Calculated properties

hexagonal AuSrSi (#194); PET-OMat-S (machine-learned potential); VRH shear modulus G: 28.65 GPa; Young's modulus (Voigt–Reuss–Hill average): 74.24 GPa; elastic stiffness c11: 121.3 GPa; elastic stiffness c12: 60.24 GPa; elastic stiffness c13: 32.89 GPa; elastic stiffness c33: 76.53 GPa
Fe9Sn2Si (Immm); MACE-MPA-0 (machine-learned potential); VRH shear modulus G: 58.28 GPa; Young's modulus (Voigt–Reuss–Hill average): 156.9 GPa; maximum zone-centre vibrational frequency of the computational cell: 344.6 cm-1; mixing enthalpy with respect to Fm-3m Fe3Sn and Fm-3m Fe3Si: 1.857 meV per atom; νH: 0.346; longitudinal wave velocity of the polycrystalline aggregate: 5.478 km/s
TaZr2W2Mo (Amm2); PET-OMAD-S (machine-learned potential); VRH shear modulus G: 48.64 GPa; Young's modulus (Voigt–Reuss–Hill average): 133.3 GPa; νH: 0.371; longitudinal wave velocity of the polycrystalline aggregate: 4.253 km/s; aggregate shear-wave velocity VS: 1.928 km/s; θD from elastic constants: 249.3 K
orthorhombic AlWNb6 (#65); PET-MAD-S 1.6 (machine-learned potential); VRH shear modulus G: 53.74 GPa; Young's modulus (Voigt–Reuss–Hill average): 143.3 GPa; νH: 0.333; longitudinal wave velocity of the polycrystalline aggregate: 4.865 km/s; aggregate shear-wave velocity VS: 2.436 km/s; θD from elastic constants: 312.7 K